DFT results

* Cs2NaCeF6 (space group Fm-3m): PBE+U total (electronic + ionic) dielectric constant 12.9
* CsPt2O3 (space group No. 164): r2SCAN+rVV10 total (electronic + ionic) dielectric constant 9.3
* BaTiO3 (space group P41): r2SCAN meta-GGA total (electronic + ionic) dielectric constant 45.8; vs experimental value: BaTiO3 (P4mm): static permittivity 1200 (298 K)
* CsGeI3 (space group R3m): r2SCAN+rVV10 total (electronic + ionic) dielectric constant 17.0
* NaBiTi2O6 (space group No. 36): r2SCAN+rVV10 total (electronic + ionic) dielectric constant 43.5; vs experimental value: Bi0.5Na0.5TiO3 (alloy, perovskite, rhombohedral, R3c): static permittivity 705 (ceramic, 298 K, at 100 kHz, 95% dense, LCR meter)
* BeGeF4 (space group No. 11): r2SCAN+rVV10 total (electronic + ionic) dielectric constant 15.8
* SrTa2O6 (space group No. 193): r2SCAN meta-GGA total (electronic + ionic) dielectric constant 16.0; vs experimental value: SrTa2O6 (phase not stated): static permittivity 110
* LiNiF3 (space group No. 161): PBE+U total (electronic + ionic) dielectric constant 7.7
* BeCo2O4 (space group No. 227): r2SCAN meta-GGA total (electronic + ionic) dielectric constant 10.0
* tetragonal PbWO4: r2SCAN meta-GGA total (electronic + ionic) dielectric constant 23.9; vs experimental value: static permittivity 21.4 (ceramic, microwave frequency)
* NbFeSb (space group F-43m): r2SCAN meta-GGA total (electronic + ionic) dielectric constant 40.9
* Cs2NaMoF6 (space group No. 225): PBE+U total (electronic + ionic) dielectric constant 7.4
* AgCN (space group No. 160): r2SCAN meta-GGA total (electronic + ionic) dielectric constant 4.9; vs experimental value: static permittivity 5.6 (293 K, at 10 kHz)
* rhombohedral YOF: HSE06+D3 total (electronic + ionic) dielectric constant 11.6
* BeF2 (space group No. 217): r2SCAN meta-GGA total (electronic + ionic) dielectric constant 2.5
* BaPa2O6 (space group No. 164): r2SCAN meta-GGA total (electronic + ionic) dielectric constant 20.8
* AlN2Cl3 (space group No. 186): r2SCAN+D4 total (electronic + ionic) dielectric constant 3.1
* BSF (space group No. 156): r2SCAN+rVV10 total (electronic + ionic) dielectric constant 5.1
* NaAgPb2F6 (space group No. 146): r2SCAN+rVV10 total (electronic + ionic) dielectric constant 13.9
* Li2MgGeO4 (space group Pc): r2SCAN meta-GGA total (electronic + ionic) dielectric constant 6.0
* Be2(SO4)F2 (space group No. 5): r2SCAN meta-GGA total (electronic + ionic) dielectric constant 4.4
* ThSeS (space group No. 62): r2SCAN+rVV10 total (electronic + ionic) dielectric constant 24.2
* Sr4Ta2O9 (space group No. 150): HSE06 hybrid DFT total (electronic + ionic) dielectric constant 28.0; vs experimental value: Sr4Ta2O9 (phase not stated): static permittivity 38 (ceramic, at microwave frequency)
* MgB2O4 (space group No. 40): r2SCAN meta-GGA total (electronic + ionic) dielectric constant 8.7
* BiB2AsO6 (space group P21): HSE06 hybrid DFT total (electronic + ionic) dielectric constant 3.4
* LiGe2N3 (space group No. 36): r2SCAN meta-GGA total (electronic + ionic) dielectric constant 9.1
* Be3P4O13 (space group No. 1): r2SCAN meta-GGA total (electronic + ionic) dielectric constant 4.5